Computed values

With DFT-PBEsol, we obtain for monoclinic ScAlTaNbO8 (P2) a mixing enthalpy with respect to P2 Sc2TaNbO8 and P2 Al2TaNbO8 of 18.64 meV per atom.